First-principles data

Task: estimate the r2SCAN on HSE06 geometries result for a chlorine–scandium defect pair (Cl_O–Sc_Zr) in monoclinic ZrO2 (S = 1/2 center of charge +1 and roughly C1 symmetry, on the O site coordinated by 3 Zr at 2.09 Å on average) (remark: this charge is never the stable one).
Answer: net spin on all the Cl atoms 0.13 electrons, net spin on all the O atoms 0.89 electrons, net spin on all the Sc atoms -0.01 electrons and net spin on all the Zr atoms -0.01 electrons